According to DFT-LDA, a trigonal GeSi3C3Sn(11-20) slab [P3m1] (6.7-Å-thick slab) has an ionization energy of 4.8 eV.

According to r²SCAN, a two-dimensional structure of rhombohedral GeSb2Se4 [R3m] (1-layer) (remark: doubtful) has an ionization energy of 5.8 eV.

According to PBE0@PBE, a two-dimensional structure of monoclinic ordered W0.5Mo0.5S2 [C2/m] (1-layer) has an ionization energy of 6.4 eV.

At the DFT-LDA level, a two-dimensional structure of monoclinic Sb3GaSe4Te2 [Cm] (1-layer) (remark: doubtful) shows an ionization energy of 4.8 eV.

According to GGA-PBEsol, a rhombohedral InGaPSb(11-20) slab [R3m] (8.6-Å-thick slab) has an ionization energy of 4.7 eV.

According to r²SCAN+D4, a (110)-oriented film of AlP (aluminum phosphide) (thickness of about 8 Å, with substitution of the outermost P by N) has an ionization energy of 5.1 eV.

At the HSE level, a (100)-oriented surface of orthorhombic SrZrO3 (strontium zirconate) [Pnma] (5.9-Å-thick slab) shows an ionization energy of 6.0 eV.

According to HSE06@PBE, a (100)-oriented surface of tetragonal SiO2 (silica) [I4_1/amd] (5.3-Å-thick slab) has an ionization energy of 8.2 eV. In experiments on SiO2 (amorphous), the ionisation energy is 9.4 eV.